First-principles data

Compound & Space group & Theory & Remark & Result \\
\hline
Rh$_{4}$Co$_{5}$ & I4/mmm & MACE-MPA-0 (machine-learned potential) & - & elastic constant C44 146.1 GPa; Poisson's ratio (Hill average) 0.282; longitudinal speed of sound in a polycrystal 5.920 km/s; transverse speed of sound in a polycrystal 3.260 km/s; elastic Debye temperature 464.2 K \\
BaAg$_{4}$As$_{2}$ & P4$_{2}$/mnm & PET-MAD-S 1.6 (machine-learned potential) & - & elastic constant C44 28.30 GPa; Poisson's ratio (Hill average) 0.319; longitudinal speed of sound in a polycrystal 3.494 km/s; transverse speed of sound in a polycrystal 1.802 km/s; elastic Debye temperature 215.6 K \\
La$_{2}$Y$_{2}$Sb$_{3}$Bi & I4/mmm & MACE-MPA-0 (machine-learned potential) & - & elastic constant C44 20.96 GPa; highest zone-centre vibration of the computed cell 148.3 cm⁻¹; energy of mixing from La4Sb3Bi and Y4Sb3Bi in the I4/mmm structure 27.44 meV/atom; Poisson's ratio (Hill average) 0.250; longitudinal speed of sound in a polycrystal 3.814 km/s; transverse speed of sound in a polycrystal 2.202 km/s \\
Ni$_{4}$Zn$_{3}$Ge & I4/mmm & MACE-MPA-0 (machine-learned potential) & - & elastic constant C44 89.67 GPa; Poisson's ratio (Hill average) 0.341; longitudinal speed of sound in a polycrystal 4.998 km/s; transverse speed of sound in a polycrystal 2.455 km/s; elastic Debye temperature 356.8 K \\
BaCaAg$_{2}$Zn$_{2}$ & P-3m1 & SevenNet-l3i5 (machine-learned potential) & - & elastic constant C44 7.31 GPa; Poisson's ratio (Hill average) 0.357; longitudinal speed of sound in a polycrystal 3.243 km/s; transverse speed of sound in a polycrystal 1.529 km/s; elastic Debye temperature 172.4 K \\
In$_{5}$P$_{4}$As & R-3m & GGA-PBEsol & - & elastic constant C44 49.30 GPa; Poisson's ratio (Hill average) 0.297; longitudinal speed of sound in a polycrystal 4.636 km/s; transverse speed of sound in a polycrystal 2.491 km/s; elastic Debye temperature 301.3 K \\
CuGaBr$_{4}$ & I-4 & SevenNet-0 (machine-learned potential) & - & elastic constant C44 7.18 GPa; Poisson's ratio (Hill average) 0.211 \\
LaYP2 & R-3m & MACE-MPA-0 (machine-learned potential) & - & elastic constant C44 60.87 GPa; Poisson's ratio (Hill average) 0.222; longitudinal speed of sound in a polycrystal 5.537 km/s; transverse speed of sound in a polycrystal 3.310 km/s; elastic Debye temperature 372.4 K \\
Sc$_{6}$CuTe$_{2}$ & P-62m & MACE-MPA-0 (machine-learned potential) & - & elastic constant C44 48.74 GPa; Poisson's ratio (Hill average) 0.283; longitudinal speed of sound in a polycrystal 4.778 km/s; transverse speed of sound in a polycrystal 2.628 km/s; elastic Debye temperature 310.7 K \\
CsNa$_{5}$Bi$_{2}$ & P3m1 & GGA-PBEsol & - & elastic constant C44 4.61 GPa; Poisson's ratio (Hill average) 0.261; longitudinal speed of sound in a polycrystal 2.410 km/s; transverse speed of sound in a polycrystal 1.370 km/s; elastic Debye temperature 136.9 K \\
trigonal B$_{2}$BaBe$_{2}$F$_{2}$O$_{6}$Zn & No. 147 & SevenNet-0 (machine-learned potential) & - & elastic constant C44 27.74 GPa; Poisson's ratio (Hill average) 0.269 \\
In$_{2}$SnS & I-42d & PET-OMat-S (machine-learned potential) & - & elastic constant C44 20.32 GPa; Poisson's ratio (Hill average) 0.318; longitudinal speed of sound in a polycrystal 3.344 km/s; transverse speed of sound in a polycrystal 1.729 km/s; elastic Debye temperature 180.9 K \\
Zr$_{4}$MoC$_{4}$ & I4/m & MACE-MPA-0 (machine-learned potential) & - & elastic constant C44 125.8 GPa; highest zone-centre vibration of the computed cell 640.9 cm⁻¹; Poisson's ratio (Hill average) 0.249; longitudinal speed of sound in a polycrystal 7.715 km/s; transverse speed of sound in a polycrystal 4.460 km/s; elastic Debye temperature 615.1 K \\
Zr3PtNi2Zn3 & P-62m & SevenNet-0 (machine-learned potential) & - & elastic constant C44 30.69 GPa; Poisson's ratio (Hill average) 0.426; longitudinal speed of sound in a polycrystal 4.376 km/s; transverse speed of sound in a polycrystal 1.568 km/s; elastic Debye temperature 208.9 K \\
NbNiCuAl & F-43m & GGA-PBEsol & - & elastic constant C44 89.24 GPa; Poisson's ratio (Hill average) 0.365; longitudinal speed of sound in a polycrystal 5.846 km/s; transverse speed of sound in a polycrystal 2.698 km/s; elastic Debye temperature 381.3 K \\
SrAu2Cu & R-3m & SevenNet-l3i5 (machine-learned potential) & - & elastic constant C44 18.04 GPa; Poisson's ratio (Hill average) 0.347; longitudinal speed of sound in a polycrystal 3.032 km/s; transverse speed of sound in a polycrystal 1.467 km/s; elastic Debye temperature 171.9 K \\
CdHg$_{3}$Se$_{2}$Te$_{2}$ & R3m & Stillinger-Weber (force field) & - & elastic constant C44 16.29 GPa; Poisson's ratio (Hill average) 0.329; longitudinal speed of sound in a polycrystal 3.048 km/s; transverse speed of sound in a polycrystal 1.540 km/s; elastic Debye temperature 164.0 K \\
KLi$_{2}$As & R-3m & PET-OMat-S (machine-learned potential) & - & elastic constant C44 6.94 GPa; Poisson's ratio (Hill average) 0.194 \\
Mg3Sc3Pd2Au & P-62m & PET-OMat-S (machine-learned potential) & - & elastic constant C44 32.33 GPa; Poisson's ratio (Hill average) 0.405; longitudinal speed of sound in a polycrystal 4.144 km/s; transverse speed of sound in a polycrystal 1.659 km/s; elastic Debye temperature 206.6 K \\
Ni$_{3}$CuAl$_{6}$ & P3m1 & SevenNet-0 (machine-learned potential) & - & elastic constant C44 33.69 GPa; Poisson's ratio (Hill average) 0.366 \\
VAu$_{3}$ & P4/nmm & SevenNet-l3i5 (machine-learned potential) & doubtful: it relaxed to a cell whose proportions differ from the given one's by over 8% & elastic constant C44 29.89 GPa; Poisson's ratio (Hill average) 0.445 \\
Ti$_{6}$WO$_{12}$ & R-3 & MACE-MPA-0 (machine-learned potential) & - & elastic constant C44 67.49 GPa; Poisson's ratio (Hill average) 0.369; longitudinal speed of sound in a polycrystal 6.806 km/s; transverse speed of sound in a polycrystal 3.101 km/s; elastic Debye temperature 472.0 K \\
PbRuTeO$_{6}$ & P312 & GGA-PBEsol & - & elastic constant C44 41.07 GPa; largest spin moment on one atom 1.181 μB; Poisson's ratio (Hill average) 0.307; longitudinal speed of sound in a polycrystal 4.794 km/s; transverse speed of sound in a polycrystal 2.530 km/s; elastic Debye temperature 348.2 K \\
Fe2NiGa & P4/mmm & PET-OMat-S (machine-learned potential) & - & elastic constant C44 92.41 GPa; Poisson's ratio (Hill average) 0.327 \\